Calculated properties

Rh2PtCuAl4 in C222, #21 was studied in GGA-PBEsol, where its volume equals 13.6 Å³ per atom.